SrCaAuAl [Amm2], (110) surface, 6.2 Å film / HSE06 / computed energy gap: 0.00 eV